{"formula": "LaRh₂Sn₂", "sg": "P4/nmm, tetragonal", "xc": "r²SCAN", "shear modulus [GPa]": 32, "Young's modulus [GPa]": 88}
{"formula": "NaCeS2", "sg": "R-3m", "xc": "GGA-PBE", "shear modulus [GPa]": 24, "Young's modulus [GPa]": 59}
{"formula": "GdFeC₂", "sg": "Amm2, orthorhombic", "xc": "r²SCAN", "shear modulus [GPa]": 90, "Young's modulus [GPa]": 224}
{"formula": "Pr₃Mg₃Cu₂Ag", "sg": "P-62m, hexagonal", "xc": "GGA-PBE", "shear modulus [GPa]": 15, "Young's modulus [GPa]": 42}
{"formula": "HfFe3B2", "sg": "P6/mmm", "xc": "GGA-PBE", "shear modulus [GPa]": 96, "Young's modulus [GPa]": 254}
{"formula": "N₂O₄", "sg": "P-1, triclinic", "xc": "r²SCAN+rVV10", "shear modulus [GPa]": 6, "Young's modulus [GPa]": 15}
{"formula": "LaB₃O₆", "sg": "P2₁, monoclinic", "xc": "r²SCAN", "shear modulus [GPa]": 113, "Young's modulus [GPa]": 275}
{"formula": "Li₆Cd₅Se₆S₂", "sg": "P-4m2, tetragonal", "xc": "r²SCAN", "shear modulus [GPa]": 20, "Young's modulus [GPa]": 52}
{"formula": "HfNbCo₂", "sg": "Fm-3m, cubic", "xc": "r²SCAN", "shear modulus [GPa]": 67.7, "Young's modulus [GPa]": 180}
{"formula": "Li4HgS3", "sg": "C2/m", "xc": "r²SCAN", "shear modulus [GPa]": 12.3, "Young's modulus [GPa]": 30}
{"formula": "h-ZrRuAs", "xc": "r²SCAN+rVV10", "shear modulus [GPa]": 90, "Young's modulus [GPa]": 236}
{"formula": "Hf₃Ni₃Sb₄", "sg": "Cm, monoclinic", "xc": "r²SCAN+rVV10", "shear modulus [GPa]": 63, "Young's modulus [GPa]": 160}